Compound; System; Functional; Remark; Result
conversion of Ga(OH)2(OGaF(OH)(H2O))(H2O) into GaF2(OH)(H2O) and Ga(OH)3(H2O) by reaction with HF in water; solutes in molecular (undissociated) form, 1 M in pure water, implicit solvation only; ωB97M-V/C-PCM//B3LYP-D4; checked against only a few measurements; Gibbs energy of reaction at 25 °C 10.5 kJ/mol
reaction Si(OH)3(N(CH3)2) + HF = CH3(NHCH3) + SiF(OH)3 (aqueous, as written); solutes in molecular (undissociated) form, 1 M in pure water, implicit solvation only; r²SCAN-D4/SMD//B3LYP-D4; "checked against only a few measurements; the continuum hydrates HF too weakly"; Gibbs energy of reaction at 25 °C -102.7 kJ/mol
H3PO4 + Zr(OH)3(OZrF3) → ZrF3(OP(O)(OH)2) + Zr(OH)4 in water; solutes in molecular (undissociated) form, 1 M in pure water, implicit solvation only; DLPNO-CCSD(T)/CBS//B3LYP-D4 plus ωB97M-V/SMD solvation; checked against only a few measurements; Gibbs energy of reaction at 25 °C 5.1 kJ/mol
aqueous reaction HOOCCOOH + Ti(OH)3(NHTi(OH)3) → Ti(OH)3(OC(O)(C(O)(OH))) + Ti(OH)3(NH2); solutes in molecular (undissociated) form, 1 M in pure water, implicit solvation only; ωB97M-V/SMD//B3LYP-D4; checked against only a few measurements; "Gibbs energy of reaction at 25 °C -78.4 kJ/mol; electronic energy of reaction -69.7 kJ/mol"
SiF(GeH3)3 + H2O2 → SiF(GeH3)2(OGeH3) + H2O (in water); solutes in molecular (undissociated) form, 1 M in pure water, implicit solvation only; PBE0-D3(BJ)/SMD//B3LYP-D4; checked against only a few measurements; Gibbs energy of reaction at 25 °C -426.3 kJ/mol
aqueous reaction CH3C(O)OOH + H14Si9 (SMILES [SiH2]1[SiH]2[SiH2][SiH]3[SiH2][SiH]1[SiH2][SiH]3[SiH2]2) → CH3COOH + H14OSi9 (SMILES O1[SiH2][SiH]2[SiH2][SiH]3[SiH2][SiH]1[SiH]([SiH2]2)[SiH2]3); solutes in molecular (undissociated) form, 1 M in pure water, implicit solvation only; r²SCAN-D4/SMD//B3LYP-D4; checked against only a few measurements; Gibbs energy of reaction at 25 °C -455.5 kJ/mol
aqueous reaction Si(CH3)3(OSi(OH)3) + H2SO4 → Si(CH3)3(OS(O)2(OH)) + Si(OH)4; solutes in molecular (undissociated) form, 1 M in pure water, implicit solvation only; ωB97M-V/SMD//B3LYP-D4; checked against only a few measurements; "Gibbs energy of reaction at 25 °C -6.1 kJ/mol; electronic energy of reaction -4.0 kJ/mol"
aq. reaction forming Hf(OH)3(OOH) plus Ti(OH)4 from H2O2 plus Ti(OH)3(OHf(OH)3); solutes in molecular (undissociated) form, 1 M in pure water, implicit solvation only; PBE0-D3(BJ)/SMD//B3LYP-D4; checked against only a few measurements; Gibbs energy of reaction at 25 °C 17.2 kJ/mol
the aqueous reaction H2O + SiH2Br(SiH3) → HBr + SiH2(OH)(SiH3); undissociated molecules at 1 mol/L in pure water, no explicit solvent; ωB97M-V/SMD//B3LYP-D4; checked against only a few measurements; "Gibbs energy of reaction at 25 °C 11.7 kJ/mol; electronic energy of reaction 27.1 kJ/mol"
H2O2 + SiH(GeH3)(SiH3)2 → H2O + SiH(SiH3)2(OGeH3) (in water); solutes in molecular (undissociated) form, 1 M in pure water, implicit solvation only; LC-ωPBE-D3(BJ)/SMD//B3LYP-D4; checked against only a few measurements; Gibbs energy of reaction at 25 °C -397.6 kJ/mol
NH3 + Si(OH)3(NHSiH3) → SiH3(NH2) + Si(OH)3(NH2) (in water); solutes in molecular (undissociated) form, 1 M in pure water, implicit solvation only; ωB97M-V/C-PCM//B3LYP-D4; checked against only a few measurements; Gibbs energy of reaction at 25 °C 8.5 kJ/mol
SiHF(SiH3)2 + H2O → SiF(OH)(SiH3)2 + H2 (in water); solutes in molecular (undissociated) form, 1 M in pure water, implicit solvation only; ωB97M-V/C-PCM//B3LYP-D4; checked against only a few measurements; Gibbs energy of reaction at 25 °C -82.6 kJ/mol
S(O)2(OH)(OOH) + SiH2(SiH3)2 → H2SO4 + SiH2(SiH3)(OSiH3) (in water); solutes in molecular (undissociated) form, 1 M in pure water, implicit solvation only; DLPNO-CCSD(T)/CBS//B3LYP-D4 plus ωB97M-V/SMD solvation; checked against only a few measurements; Gibbs energy of reaction at 25 °C -518.3 kJ/mol
solution-phase reaction H2O + P(O)(OH)2(OP(O)(OH)2) → H3PO4 + H3PO4 (solvent: water); solutes in molecular (undissociated) form, 1 M in pure water, implicit solvation only; ωB97M-V/SMD//B3LYP-D4; checked against only a few measurements; "Gibbs energy of reaction at 25 °C -27.7 kJ/mol; electronic energy of reaction -11.7 kJ/mol"
CH3C(O)OOH + SiHF(GeH3)2 → CH3COOH + SiHF(GeH3)(OGeH3) (in water); solutes in molecular (undissociated) form, 1 M in pure water, implicit solvation only; ωB97M-V/C-PCM//B3LYP-D4; checked against only a few measurements; Gibbs energy of reaction at 25 °C -455.5 kJ/mol
H2O + GeHF(GeH3)2 → GeH4 + GeHF(OH)(GeH3) (in water); solutes in molecular (undissociated) form, 1 M in pure water, implicit solvation only; ωB97M-V/C-PCM//B3LYP-D4; checked against only a few measurements; Gibbs energy of reaction at 25 °C -17.5 kJ/mol
H2O + Si(GeH3)3(SiH2OH) → SiH2(OH)2 + SiH(GeH3)3 (in water); solutes in molecular (undissociated) form, 1 M in pure water, implicit solvation only; r²SCAN-D4/SMD//B3LYP-D4; checked against only a few measurements; Gibbs energy of reaction at 25 °C -95.8 kJ/mol
the aqueous reaction HF + GeH(OH)(SiH3)2 → GeHF(OH)(SiH3) + SiH4; undissociated molecules at 1 mol/L in pure water, no explicit solvent; ωB97M-V/SMD//B3LYP-D4; "checked against only a few measurements; the continuum hydrates HF too weakly"; "Gibbs energy of reaction at 25 °C -66.9 kJ/mol; electronic energy of reaction -56.7 kJ/mol"
HF + Ga(OH)2(PH2)(H2O) → PH3 + GaF(OH)2(H2O) (in water); solutes in molecular (undissociated) form, 1 M in pure water, implicit solvation only; LC-ωPBE-D3(BJ)/SMD//B3LYP-D4; "checked against only a few measurements; the continuum hydrates HF too weakly"; Gibbs energy of reaction at 25 °C -59.2 kJ/mol
aq. reaction forming Si(OH)3(NH2) plus Si(OH)4 from H2O plus Si(OH)3(NHSi(OH)3); solutes in molecular (undissociated) form, 1 M in pure water, implicit solvation only; LC-ωPBE-D3(BJ)/SMD//B3LYP-D4; checked against only a few measurements; Gibbs energy of reaction at 25 °C -37.7 kJ/mol
H2O + SiH(GeH3)2(SiH3) → SiH(OH)(GeH3)(SiH3) + GeH4 (in water); solutes in molecular (undissociated) form, 1 M in pure water, implicit solvation only; LC-ωPBE-D3(BJ)/SMD//B3LYP-D4; checked against only a few measurements; Gibbs energy of reaction at 25 °C -37.7 kJ/mol
aq. reaction forming Sn(OH)3(NH2) plus SnF(OH)3 from HF plus Sn(OH)3(NHSn(OH)3); solutes in molecular (undissociated) form, 1 M in pure water, implicit solvation only; ωB97M-V/SMD//B3LYP-D4; "checked against only a few measurements; the continuum hydrates HF too weakly"; "Gibbs energy of reaction at 25 °C -43.2 kJ/mol; electronic energy of reaction -28.4 kJ/mol"
aq. reaction forming HfF(OH)3 plus Hf(OH)4 from HF plus Hf(OH)3(OHf(OH)3); solutes in molecular (undissociated) form, 1 M in pure water, implicit solvation only; ωB97M-V/C-PCM//B3LYP-D4; checked against only a few measurements; Gibbs energy of reaction at 25 °C -46.7 kJ/mol
CH3C(O)OOH + Si(SiH3)3(SiH2OH) → CH3COOH + Si(SiH3)3(OSiH2OH) (in water); solutes in molecular (undissociated) form, 1 M in pure water, implicit solvation only; ωB97M-V/C-PCM//B3LYP-D4; checked against only a few measurements; Gibbs energy of reaction at 25 °C -501.6 kJ/mol